Computed values

Calculations on Li16Nb2N8O (space group R-3, No. 148) (-1.5% (11-20) biaxial strain) with PET-OMat-S (machine-learned potential) yield a volume of 9.5 Å³ per atom. With PBE+U, we obtain for EuPtCu12 (space group Fm-3c, No. 226) a formation energy of -0.08 eV per atom. With DFT (PBE), we obtain for Ba2ZnBi2 (space group Ibam, No. 72) (-1.5% (010) biaxial strain) an energy relative to the unstrained cell of 3.682 meV/atom and a mean in-plane stress, positive in tension of -1.039 GPa. Calculations on LiNbO3-type zinc tin trioxide with SCAN yield a calculated smallest direct gap of 1.781 eV. As measured, it has a band gap of 3.4 eV. With PET-OMat-S (machine-learned potential), we obtain for Nb5S4 (space group I4/m, No. 87) a lowest optical phonon at the zone centre (negative if imaginary) of 134.3 cm⁻¹. With DFT (PBE), we obtain for Hf3Si3N8 (space group P-6) (remark: doubtful) a formation energy of -1.16 eV per atom. With PET-OMAD-S (machine-learned potential), we obtain for NbTiAlC (space group P3m1, No. 156) a shear modulus (Hill average) of 105.9 GPa, a Young's modulus (Hill average) of 255.8 GPa, a highest zone-centre vibration of the computed cell of 668.4 cm⁻¹, an energy relative to the P-3m1 order of -8.741 meV/atom, a Poisson's ratio (Hill average) of 0.208 and a longitudinal speed of sound in a polycrystal of 7.325 km/s. With RPBE, we obtain for SbBN2 (space group R3m, No. 160) a density of states within about 0.2 eV of the Fermi level of 0.231 states/eV per atom and a mean Fermi velocity of 4.924 10⁵ m/s. Calculations on Pt2Pd3Ge2Sn3 (space group P3m1, No. 156) with r2SCAN meta-GGA yield a volume of 20.1 Å³ per atom. With GLLB-SC, we obtain for ZnAl2ZrN4 (space group Pm, No. 6) (P = 6 GPa) (remark: doubtful) a hole mass (harmonic mean over directions) of 7.824 m_e. Calculations on MgCdZn4O6 (space group Cm, No. 8) with r2SCAN meta-GGA yield a volume of 12.5 Å³ per atom. With DFT (PBEsol), we obtain for FePtNi6 (space group P4/mmm, No. 123) (+0.5% (110) biaxial strain) a volume of 11.2 Å³ per atom.